First-principles data

Crystal  System  Method  Remark  Mo 3d5/2 core-level binding energy relative to E_F (calibrated against one experimental peak) [eV]  Mo 3d5/2 CLS relative to the substrate component [eV]
clean (110) surface of molybdenum  surface Mo atom (bonded to 10 Mo, and to O of the adsorbate; 0.1 Å above the adsorbate-free surface's top heavy atom; one of 2 alike) beside intact adsorbed tBuOH, coverage 0.89 per nm²  RPBE ΔSCF on r2SCAN+rVV10 geometries  its lab check passed, but had no case like this  227.77  -0.12